First-principles data

Cs<sub>2</sub>AlGaC<sub>4</sub>O<sub>12</sub> [P-1, triclinic], +2% uniaxial strain along [100], other dimensions held
functional: PET-OMat-S (machine-learned potential)
energy relative to the unstrained cell: 2.357 meV/atom
uniaxial stress, positive in tension: 2.666 GPa

Fe<sub>2</sub>PtB<sub>2</sub> [P4/mbm, tetragonal], on the lattice of Fe2NiB2
functional: PBEsol+SOC
net magnetic moment: 0.51 μB/atom

ScMnGa [P4/nmm, tetragonal]
functional: SevenNet-l3i5 (machine-learned potential)
lowest optical phonon at the zone centre (negative if imaginary): 96.61 cm⁻¹

InGaO3 [Cmc21], +2% biaxial strain in the (010) plane
functional: SevenNet-l3i5+D3(BJ) (machine-learned potential)
energy relative to the unstrained cell: 7.361 meV/atom
mean in-plane stress, positive in tension: 4.581 GPa

C<sub>3</sub>H<sub>6</sub>WN<sub>2</sub>O<sub>6</sub> [P2<sub>1</sub>/m, monoclinic]
functional: r2SCAN
hole mass (harmonic mean over directions): 6.649 m_e

P<sub>4</sub>SO<sub>6</sub> [P2<sub>1</sub>/c, monoclinic], at 2 GPa
functional: r2SCAN+D3(BJ)
lattice constant a: 7.987 Å
lattice constant b: 8.706 Å
lattice constant c: 9.023 Å
density: 2.668 g/cm³
mean distance to the nearest neighbour: 1.644 Å
shortest distance from P to its first shell of neighbours: 1.589 Å

chalcopyrite MgSiP<sub>2</sub> [I-42d, tetragonal], +1% uniaxial strain along [100], other dimensions held
functional: HSE06
mean electron effective mass: 0.34 m_e

SnSi<sub>4</sub>O<sub>9</sub> [C2, monoclinic], at 4.5 GPa
functional: PBEsol
hole mass (harmonic mean over directions): 2.574 m_e

Cd<sub>2</sub>HgZnS<sub>4</sub> [Cm, monoclinic]
functional: r2SCAN
volume: 24.0 Å³/atom

WMo<sub>3</sub>S<sub>6</sub>Se<sub>2</sub> [Imm2, orthorhombic], at 0.5 GPa
functional: r2SCAN+D3(BJ)
longest distance from Se to its first shell of neighbours: 2.522 Å
change in volume: -1.071 %

CAl<sub>4</sub>I<sub>6</sub>O [R3m, rhombohedral]
functional: r2SCAN+D3(BJ)
mean electron effective mass: 0.66 m_e

Ga<sub>4</sub>B<sub>3</sub>As<sub>7</sub> [R3m, rhombohedral], +2% biaxial strain in the (0001) plane
functional: evGW0@r2SCAN
calculated band gap: 0.85 eV

Zr<sub>3</sub>Au<sub>3</sub>Zn<sub>3</sub>Al<sub>2</sub>Ga [P-1, triclinic]
functional: r2SCAN
formation energy: -0.48 eV/atom

Pt<sub>2</sub>Sn<sub>3</sub> [P2<sub>1</sub>/m, monoclinic]
functional: BEEF-vdW
density of states within about 0.2 eV of the Fermi level: 0.410 states/eV per atom

TaNbFe<sub>4</sub>Pt<sub>2</sub> [P4/mmm, tetragonal], no spin
functional: PBEsol
volume: 12.9 Å³/atom

PdAs<sub>2</sub>O<sub>6</sub> [P-31m, trigonal], -0.5% biaxial strain in the (10-10) plane
functional: r2SCAN
density of states within about 0.2 eV of the Fermi level: 0.439 states/eV per atom
energy relative to the unstrained cell: 0.524 meV/atom
mean in-plane stress, positive in tension: -1.251 GPa